{"formula": "rhombohedral Pt2NiAl4", "sg": "R-3m, No. 166", "case": "(10-10) surface, thickness t = 4.8 Å", "xc": "DFT (r2SCAN)", "electronic density of states near the Fermi level (within about 0.2 eV) [states/eV per atom]": 0.402}
{"formula": "hcp nickel", "sg": "P6_3/mmc, No. 194", "case": "(10-11) surface, thickness t = 9.4 Å", "xc": "DFT-PBEsol", "electronic density of states near the Fermi level (within about 0.2 eV) [states/eV per atom]": 1.992, "degree of spin polarisation around EF [%]": -83.32, "largest single-site spin moment (m_max) [μB]": 0.703}
{"formula": "Sc3Pt2Al", "sg": "Immm", "case": "(100) surface, 7.1 Å film", "xc": "DFT (LDA)", "electronic density of states near the Fermi level (within about 0.2 eV) [states/eV per atom]": 0.744}
{"formula": "tetragonal SrCu2Si2", "sg": "I4/mmm, No. 139", "case": "(100) surface, thickness t = 8.3 Å", "xc": "DFT-PBEsol", "electronic density of states near the Fermi level (within about 0.2 eV) [states/eV per atom]": 0.379}